* Ba4Zn4N (I4/mmm): r2SCAN meta-GGA ε2^inter(0.5 eV) 17, ε2^inter(0.75 eV) 23, ε2^inter(1 eV) 13, ε2^inter(1.25 eV) 10, ε2^inter(1.5 eV) 7.6, ε2^inter(2 eV) 5.3
* PdCo7 (P-6m2): r2SCAN meta-GGA ε2^inter(3 eV) 14, ε2^inter(5 eV) 5.6
* Ca2Zn2Al3 (C2/m): r2SCAN meta-GGA ε2^inter(3 eV) 13, ε2^inter(5 eV) 4.5
* AuBaSe2 (P4mm): r2SCAN+rVV10 ε2^inter(0.5 eV) 0.37, ε2^inter(0.75 eV) 3.3, ε2^inter(1 eV) 4.5, ε2^inter(1.25 eV) 5.0, ε2^inter(1.5 eV) 4.9, ε2^inter(2 eV) 6.8
* BiAu4Pd3 (I4/mmm): r2SCAN meta-GGA ε2^inter(0.5 eV) 67, ε2^inter(0.75 eV) 64, ε2^inter(1 eV) 48, ε2^inter(1.25 eV) 41, ε2^inter(1.5 eV) 33, ε2^inter(2 eV) 20
* HfScN2 (P4/mmm): r2SCAN meta-GGA ε2^inter(0.5 eV) 0.56, ε2^inter(0.75 eV) 0.17, ε2^inter(1 eV) 0.54, ε2^inter(1.25 eV) 2.0, ε2^inter(1.5 eV) 0.99, ε2^inter(2 eV) 0.28
* ScCo2Sn (Fm-3m): r2SCAN meta-GGA ε2^inter(0.5 eV) 19, ε2^inter(0.75 eV) 19, ε2^inter(1 eV) 20, ε2^inter(1.25 eV) 16, ε2^inter(1.5 eV) 13, ε2^inter(2 eV) 17
* InAg2La (Fm-3m): r2SCAN meta-GGA ε2^inter(0.5 eV) 37, ε2^inter(0.75 eV) 31, ε2^inter(1 eV) 32, ε2^inter(1.25 eV) 37, ε2^inter(1.5 eV) 32, ε2^inter(2 eV) 12
* Y3Au5 (P-62m): r2SCAN meta-GGA ε2^inter(3 eV) 7.7, ε2^inter(5 eV) 6.4
* Ga7InMg3 (Cmcm): r2SCAN meta-GGA ε2^inter(0.5 eV) 145, ε2^inter(0.75 eV) 115, ε2^inter(1 eV) 88, ε2^inter(1.25 eV) 62, ε2^inter(1.5 eV) 50, ε2^inter(2 eV) 32
* Sn5Li2 (P4/mbm): r2SCAN meta-GGA ε2^inter(0.5 eV) 112, ε2^inter(0.75 eV) 88, ε2^inter(1 eV) 53, ε2^inter(1.25 eV) 36, ε2^inter(1.5 eV) 26, ε2^inter(2 eV) 15
* HfCo4Al (F-43m): r2SCAN meta-GGA ε2^inter(3 eV) 18, ε2^inter(5 eV) 11
* RuRhO4 (I41md): r2SCAN meta-GGA ε2^inter(3 eV) 6.2, ε2^inter(5 eV) 7.8
* Cu3Au8Al2 (Cmmm): r2SCAN meta-GGA ε2^inter(3 eV) 6.6, ε2^inter(5 eV) 4.0
* Sn3PtCa4 (Pmm2): r2SCAN meta-GGA ε2^inter(3 eV) 11, ε2^inter(5 eV) 6.3
* Pt4CuZn (P4/mmm): r2SCAN meta-GGA ε2^inter(0.5 eV) 50, ε2^inter(0.75 eV) 45, ε2^inter(1 eV) 35, ε2^inter(1.25 eV) 32, ε2^inter(1.5 eV) 26, ε2^inter(2 eV) 19
* Rh9TaSc2 (P4/mmm): r2SCAN meta-GGA ε2^inter(3 eV) 20, ε2^inter(5 eV) 9.0
* Cd5HgO6 (C2/m): r2SCAN meta-GGA ε2^inter(3 eV) 3.9, ε2^inter(5 eV) 4.4
* In8Ag4Ca (I4/mmm): r2SCAN meta-GGA ε2^inter(0.5 eV) 105, ε2^inter(0.75 eV) 106, ε2^inter(1 eV) 92, ε2^inter(1.25 eV) 55, ε2^inter(1.5 eV) 38, ε2^inter(2 eV) 22
* PdRu2La6 (C2/m): r2SCAN meta-GGA ε2^inter(0.5 eV) 48, ε2^inter(0.75 eV) 30, ε2^inter(1 eV) 25, ε2^inter(1.25 eV) 22, ε2^inter(1.5 eV) 18, ε2^inter(2 eV) 19
* In2ZnAg6 (P42/mnm): r2SCAN meta-GGA ε2^inter(0.5 eV) 64, ε2^inter(0.75 eV) 25, ε2^inter(1 eV) 14, ε2^inter(1.25 eV) 15, ε2^inter(1.5 eV) 16, ε2^inter(2 eV) 9.9
* Sn4PtRh3 (Pm): r2SCAN meta-GGA ε2^inter(3 eV) 11, ε2^inter(5 eV) 11
* BaAu3In3 (Pmmn): r2SCAN meta-GGA ε2^inter(3 eV) 11, ε2^inter(5 eV) 4.5
* Ag5Pd (Immm): r2SCAN meta-GGA ε2^inter(0.5 eV) 27, ε2^inter(0.75 eV) 18, ε2^inter(1 eV) 6.9, ε2^inter(1.25 eV) 4.4, ε2^inter(1.5 eV) 4.7, ε2^inter(2 eV) 7.7
* MgNiIrIn (F-43m): r2SCAN meta-GGA ε2^inter(3 eV) 8.5, ε2^inter(5 eV) 6.8
* GaCuPt4 (C2/m): r2SCAN meta-GGA ε2^inter(3 eV) 11, ε2^inter(5 eV) 6.3
* IrSi4P4 (P1): r2SCAN meta-GGA ε2^inter(0.5 eV) 46, ε2^inter(0.75 eV) 19, ε2^inter(1 eV) 9.0, ε2^inter(1.25 eV) 5.9, ε2^inter(1.5 eV) 4.0, ε2^inter(2 eV) 1.8
* K (Im-3m): r2SCAN meta-GGA ε2^inter(3 eV) 0.04, ε2^inter(5 eV) 0.07
* Mg2B (R3m): r2SCAN meta-GGA ε2^inter(0.5 eV) 166, ε2^inter(0.75 eV) 58, ε2^inter(1 eV) 27, ε2^inter(1.25 eV) 20, ε2^inter(1.5 eV) 17, ε2^inter(2 eV) 18
* Sr7La (Fm-3m): r2SCAN meta-GGA ε2^inter(0.5 eV) 42, ε2^inter(0.75 eV) 30, ε2^inter(1 eV) 24, ε2^inter(1.25 eV) 19, ε2^inter(1.5 eV) 13, ε2^inter(2 eV) 9.4
* SrTi2Ir2 (I4/mmm): r2SCAN meta-GGA ε2^inter(0.5 eV) 50, ε2^inter(0.75 eV) 25, ε2^inter(1 eV) 18, ε2^inter(1.25 eV) 17, ε2^inter(1.5 eV) 17, ε2^inter(2 eV) 16
* NiCo2YB (P4/mmm): r2SCAN meta-GGA ε2^inter(0.5 eV) 55, ε2^inter(0.75 eV) 45, ε2^inter(1 eV) 31, ε2^inter(1.25 eV) 29, ε2^inter(1.5 eV) 31, ε2^inter(2 eV) 15